Ru<sub>2</sub>CoSn intermetallic in Fm-3m | r2SCAN | net magnetic moment μ: 0.99 μB per atom
Co<sub>2</sub>Pd intermetallic, (110) film, approx. thickness: 7 Å, orientation: {100} (parent cubic basis), substitution: Ag for outermost Pd | PBEsol | net magnetic moment μ: 1.24 μB per atom
MnFe<sub>2</sub> intermetallic in Cmmm | PBE | net magnetic moment μ: 1.73 μB per atom
1T-chromium ditelluride in P-3m1, sheet, 3-layer | HSE06 | net magnetic moment μ: 0.86 μB per atom
MnAu2Al in Fm-3m | PBEsol | net magnetic moment μ: 0.96 μB per atom; vs observed: saturation moment per atom = 0.775 μB
H<sub>2</sub>CrO<sub>2</sub> in Cmc2<sub>1</sub> | HSEsol (remark: not the ground state) | net magnetic moment μ: 0.80 μB per atom
Mn<sub>2</sub>SbBi in P-6m2, (11-20) surface, film thickness 8.4 Å | WC | net magnetic moment μ: 1.77 μB per atom
L12 Fe<sub>3</sub>Pt, (111) surface, film thickness 8.6 Å | r2SCAN | net magnetic moment μ: 2.38 μB per atom
corundum V2O3 in R-3c, (0001) surface, 9.5 Å film | rev-vdW-DF2+U | net magnetic moment μ: 0.80 μB per atom
L12 Pd<sub>3</sub>Fe in Pm-3m, (111) surface, film thickness 6.6 Å | PBEsol | net magnetic moment μ: 1.04 μB per atom
zirconium cobalt hydride in Cmcm, (100) surface, film thickness 3.5 Å | PBE | net magnetic moment μ: 0.25 μB per atom
RhCo intermetallic in P6<sub>3</sub>/mmc, (10-10) surface, film thickness 9.2 Å | PBE | net magnetic moment μ: 1.24 μB per atom
L12 Fe<sub>3</sub>Ge, (111) surface, film thickness 6.2 Å | LDA | net magnetic moment μ: 1.71 μB per atom
copper nickel iodide (CuNi<sub>2</sub>I<sub>6</sub>) in C2/m | PBE+D3(BJ) (remark: not the ground state) | net magnetic moment μ: 0.39 μB per atom
CrMoAs2I2, sheet | LDA (remark: doubtful: the cells may differ in a second way, such as a distortion that only some of them made, so their differences needn't come from the stated change) | net magnetic moment μ: 0.42 μB per atom
Fe<sub>2</sub>PdCo<sub>3</sub>Ni<sub>3</sub> intermetallic in P31m | optB88-vdW | net magnetic moment μ: 1.34 μB per atom